With a mean-field microkinetic model on rev-vdW-DF2 (worse than guessing on published processes), we obtain for thermal atomic layer deposition of CoSi from Co(CO)3(NO) followed by Si2H6 on the mixed Co/Si-terminated CoSi(100) surface (doses: 10 Pa for 2 s then 100 Pa for 10 s, with 5 s purges) (remark: this model missed its lab check; growth from the precursor alone may be false; the model has no sink for the precursor's carbon, so any that stays limits growth; saturation is unsure, as dense layers rebuild the surface; unlimited, CVD-like growth from an endless supply of gas, off the film's composition, with solid SiO2 favoured; the precursor alone deposits more if its residues can form a compound) a net Co GPC at 300 °C of 4.0 atoms/nm² and a net Si GPC at 300 °C of 8.0 atoms/nm².
With a mean-field microkinetic model on RPBE//rev-vdW-DF2 (worse than guessing on published processes), we obtain for thermal atomic layer deposition of CoSi2 from Co2(CO)8 followed by SiH4 on the Si-terminated CoSi2(111) surface (doses: 10 Pa for 2 s then 100 Pa for 10 s, with 5 s purges) (remark: this model missed its lab check; growth from the precursor alone may be false; the model has no sink for the precursor's carbon, so any that stays limits growth; no growth of CoSi2, with solid SiC favoured; that may be false, as this functional puts deposition too far uphill) a net Co GPC at 200 °C of 0.00 atoms/nm² and a net Si GPC at 200 °C of 0.00 atoms/nm².
Calculations on thermal ALD of Co on Co(0001) using Co2(CO)8 and HCOOH (doses: 10 Pa for 2 s then 100 Pa for 10 s, with 5 s purges) with a mean-field microkinetic model on rev-vdW-DF2 (worse than guessing on published processes) (remark: this model missed its lab check; may miss an oxide, with no Hubbard U; the model has no sink for the precursor's carbon, so any that stays limits growth; unlimited, CVD-like growth from an endless supply of gas, with solid C favoured) yield a net Co GPC at 100 °C of 28 atoms/nm², a net Co GPC at 200 °C of 19000 atoms/nm², a net Co GPC at 300 °C of 170000 atoms/nm² and a net Co GPC at 400 °C of 160000 atoms/nm².